Simulation summary

Compound, Symmetry, Case, Functional, Remark, Result
hexagonal HfB2, P6/mmm, Ta diffusing interstitially, PBEsol on r2SCAN geometries, not checked against measurements; may not be converged with the cell's size; a lower path may be missing, solution energy at the highest saddle (against bulk Ta) 16.26 eV
the reaction Ru(Me-amd)2(CO)2* → Ru(Me-amd)2(CO)* + CO* on Ru(0001) precovered with 23.9 B per nm², -, "1.59 nm² cell, Me-amd: N,N'-dimethylacetamidinate", RPBE//rev-vdW-DF2, "the surface itself rearranges; the barrier may be too high, as the path starts above the reactants' lowest state; the search may have missed a lower arrangement of the layer", activation barrier from the adsorbed reactant 3.70 eV
orthorhombic RhSi, Pnma, "Mg impurity, chemical potentials bounded by the elemental phases or spontaneous vacancy formation, competing compounds not considered", optB86b-vdW on r2SCAN geometries, not checked against measurements, "equilibrium activation energy of diffusion as an interstitial, from its most stable site (Rh-rich) 3.53 eV; equilibrium activation energy of diffusion as an interstitial, from its most stable site (Si-rich) 3.01 eV"
gaseous Sb(SiMe3)Cl2, -, name: dichloro(trimethylsilyl)antimony, CCSD(T)//ωB97X-D3(BJ), not checked against measurements, vertical ionization energy 8.59 eV; adiabatic ionization energy 8.14 eV; vertical electron affinity 0.29 eV; adiabatic electron affinity 1.75 eV; anion vertical detachment energy 3.43 eV
cubic ordered Mg0.125Zn0.875Se, F-43m, "interstitial W, alloy with an ordered atomic arrangement", DFT-HSE06, a lower state may be missing; this method missed its lab check, highest stable charge 3 e; lowest stable charge 0.00 e
"amorphous multicomponent oxide with In, Ga and Zn cations in a mole ratio of 10:1:1", -, "O atom (bonded to 2 In and 1 Ga; 2.81 Å from the defect) at an O vacancy holding two H (charge +2; as one H on metal and a hydroxyl; the missing O was bonded to 2 Ga and 1 Zn; nearest metals Ga at 1.8 Å, Zn at 1.9 Å, Ga at 2.8 Å, Ga at 3.2 Å and In at 3.5 Å)", DFT-r2SCAN, "not checked against measurements; a learned potential made the glass; without the cell's charged background, about 0.2 eV higher per unit of positive charge; with the core hole its sign may differ", initial-state O 1s binding-energy shift (relative to its element's mean in the defect-free film) 0.15 eV; initial-state O 1s binding-energy shift (relative to the same atom without the defect) 0.17 eV
H(ads) on Mo(321) precovered with C5H5 at 2.4 groups/nm², -, slab cell with a surface area of 1.67 nm², rev-vdW-DF2, this method missed its lab check on clean surfaces; the layer has a lower arrangement that the search missed, formation energy (against H2(g)) -0.70 eV
SiC, F-43m, "S on C's site at the C core of the 90° Shockley partial, Burgers vector 1/6⟨112⟩, line along ⟨110⟩, glide plane (111), core structure: glide set, with the double-period reconstruction, one defect per 12.3 Å of line", HSE06 on r2SCAN geometries, the same calculation in r2SCAN missed its lab check in Si, "binding energy to the dislocation (positive if they attract, Fermi level 0.55 eV above the valence band) 0.91 eV; binding energy to the dislocation (positive if they attract, Fermi level 2.23 eV above the valence band) 2.14 eV"
"amorphous multicomponent oxide with In, Ga and Zn cations in a mole ratio of 2:1:3", -, "Zn atom (neighbours O at 1.90, 1.98, 1.99 and 2.04 Å; nearest metal Zn at 2.82 Å; 2.39 Å from the defect) at an O vacancy (charge +2; the missing O was bonded to 2 In and 1 Zn; nearest metals Zn at 2.4 Å, Zn at 2.6 Å, In at 2.7 Å, In at 3.0 Å and In at 3.1 Å)", HSE06 on r2SCAN geometries, such values missed their lab check; a learned potential made the glass, quadrupole coupling C_Q of ⁶⁷Zn -22.3 MHz; field-gradient asymmetry η 0.15
monoclinic (P21/c) HfO2 with La on 12.5% of the cation sites and Mo on 6.25% of the cation sites, -, "stress-free, one quasi-random Hf26La4Mo2O64 cell", DFT-HSE06, not checked against measurements; the monoclinic phase is strongly distorted, calculated band gap (counting any defect levels) 3.49 eV
reaction Ni(iPr-dad)2* → Ni(iPr-dad)* + iPr-dad* on Al/Ni-terminated NiAl(110) precovered with 21.9 Ni per nm², -, "1.64 nm² cell, iPr-dad: 1,4-diisopropyl-1,4-diazabutadiene", rev-vdW-DF2, "this method missed its lab check on clean surfaces' barriers; the barrier may be far too high, as the path may not begin at the reactant's lowest pose; the program warned about an electronic state; DFT didn't follow the whole path", activation barrier from the adsorbed reactant 0.94 eV; energy of the transition state relative to the gas-phase reactant -1.90 eV
"InGaZnO4 (amorphous, surface OH: 6.9 nm⁻²)", -, "band of the bend of OH bonded to two Ga (one mode per cell) at the reacting site after the step O-GaMe2* + H2O → O-GaMe(OH)* + CH4 (earlier: GaMe3 binds at O-H and loses Me as CH4), 1.2 nm² per periodic cell", r2SCAN+rVV10, "such values missed their lab check in r2SCAN+rVV10; one small patch, and a learned potential made the glass; the product may have lower forms", harmonic wavenumber 918 cm-1
gaseous Pt(vtms)(CO)2, -, name: dicarbonyl(vinyltrimethylsilane)platinum, ωB97M-V//ωB97X-D3(BJ), not checked against measurements, vertical ionization energy 8.77 eV; adiabatic ionization energy 7.99 eV; vertical electron affinity 0.28 eV; adiabatic electron affinity 0.46 eV; anion vertical detachment energy 0.65 eV
amorphous In-Ga-Zn oxide (In:Ga:Zn = 1:2:1), -, "O atom (neighbours Ga at 1.80 Å (which has 4 O), Ga at 1.97 Å (5 O), Zn at 2.03 Å (4 O), Zn at 2.49 Å (5 O); 2.17 Å from the defect) at an O vacancy (charge +2; the missing O was bonded to 2 Ga and 2 Zn; nearest metals Ga at 2.1 Å, Zn at 2.2 Å, Zn at 2.5 Å, Ga at 2.6 Å and Ga at 3.4 Å), 1 eV broadening, energy scale calibrated to ZnO's measured peak", LAK with a full core hole on r2SCAN geometries, such values missed their lab check; a learned potential made the glass, onset of the O K-edge absorption (where the cross-section reaches 0.25 Mb) 531.88 eV; centroid of the O K-edge absorption (over 528 to 548 eV) 538.67 eV; peak energy of the O K-edge absorption (1st of 3 peaks) 534.8 eV; peak energy of the O K-edge absorption (2nd of 3 peaks) 539.1 eV; peak energy of the O K-edge absorption (3rd of 3 peaks) 544.1 eV
clean Si0.25Ge0.75(001)-(2×1) surface, -, "gain peak (mostly the Si-H stretch of SiH bonded to two Ge and Si) in the infrared difference spectrum (after less before, reacting groups only, field normal to the surface, 20 cm-1 line width) of the step PH3(g) → PH2* + H* (at the two atoms of one dimer (bare Si and bare Si)), 2.5 nm² per periodic cell", r2SCAN+rVV10, not checked against measurements; the product may have lower forms, "infrared intensity gained (per cell, as that of one line of the same height) 13 km/mol"
amorphous Ga-Zn mixed oxide with a molar Ga-to-Zn ratio of 2:1, -, "Ga atom (bonded to 5 O; to 4 O without the defect; 3.95 Å from the defect) at an O vacancy (charge +2; the missing O was bonded to 2 Ga and 1 Zn; nearest metals Zn at 2.2 Å, Ga at 2.9 Å, Ga at 3.4 Å, Ga at 3.4 Å and Zn at 3.4 Å)", DFT-r2SCAN, such values missed their lab check; a learned potential made the glass; includes a lasting rearrangement of the glass, quadrupole coupling C_Q of ⁷¹Ga -16.3 MHz; field-gradient asymmetry η 0.41